Calculated properties

HSE06 hybrid DFT run on HfTi2O6 (space group P-31m) finished: calculated direct band gap = 4.514 eV